Computed values

RPBE against the same structure relaxed again run on Heusler CuAuZn2 (Fm-3m), compare: structure finished: DFT-RPBE total energy minus that of the lower structure reported for this attempt = 11 meV per atom